First-principles data

Crystal; Space group; Method; Result
Gd6OsO12; R-3; r²SCAN; "E_above_hull 0.0 meV/atom; cohesive energy 6.71 eV per atom; mass density 8.23 g/cc; heat of formation with spin-orbit effects included -3.224 eV per atom"
CaY5S6; C2/m; r²SCAN; "real dielectric function ε1(633 nm) -5.8; imaginary dielectric function ε2(633 nm) 1.4"